Calculations on Na$_{2}$P$_{2}$S$_{6}$ in P2$_{1}$/m with r2SCAN shifted to the HSE06 gap yield an onset of direct absorption at 1 per μm of 3.25 eV, a calculated onset above band gap of 0.11 eV, an onset of direct absorption at 10 per μm of 4.05 eV, a direct absorption at 589 nm of 0.00 per μm and an efficiency of an ideal solar cell 0.5 μm thick by direct absorption of 2.4 %. With r2SCAN+rVV10 shifted to the HSE06 gap, we obtain for C$_{6}$H$_{13}$N$_{3}$O$_{9}$S$_{2}$ in P$\bar{1}$ an onset of direct absorption at 1 per μm of 4.54 eV, a calculated onset above band gap of 0.02 eV, an onset of direct absorption at 10 per μm of 5.45 eV, a direct absorption at 589 nm of 0.00 per μm and an efficiency of an ideal solar cell 0.5 μm thick by direct absorption of 0.0 %. With r2SCAN shifted to the HSE06 gap, we obtain for Rb$_{3}$Na(CO$_{3}$)$_{2}$ in P$\bar{3}$m1 an onset of direct absorption at 1 per μm of 6.61 eV, a calculated onset above band gap of 1.49 eV, an onset of direct absorption at 10 per μm of 8.09 eV, a direct absorption at 589 nm of 0.00 per μm and an efficiency of an ideal solar cell 0.5 μm thick by direct absorption of 0.0 %. Calculations on Na$_{3}$Gd(BO$_{3}$)$_{2}$ in P2$_{1}$/c with r2SCAN shifted to the HSE06 gap yield an onset of direct absorption at 1 per μm of 6.09 eV, a calculated onset above band gap of 0.45 eV, an onset of direct absorption at 10 per μm of 6.80 eV, a direct absorption at 589 nm of 0.00 per μm and an efficiency of an ideal solar cell 0.5 μm thick by direct absorption of 0.0 %.